{"compound": "amorphous InGaZnO4 (a-InGaZnO4)", "system": "O atom (neighbours Ga at 1.83 Å (which has 4 O), Ga at 1.92 Å (3 O), In at 2.18 Å (6 O); 3.03 Å from the defect) at an O vacancy holding one H (charge -1; as H on metal; the missing O was bonded to 2 Ga and 1 Zn; nearest metals Ga at 1.6 Å, Zn at 1.6 Å, Ga at 1.9 Å, Zn at 3.6 Å and Ga at 3.8 Å)", "method": "LAK on r2SCAN geometries", "remark": "such values missed their lab check; a learned potential made the glass; metals trap two of the electrons, and in HSE06 such forms are almost never as stable as charge +1; includes a lasting rearrangement of the glass", "C_Q(¹⁷O) [MHz]": 5.92, "electric-field-gradient (EFG) asymmetry η": 0.16}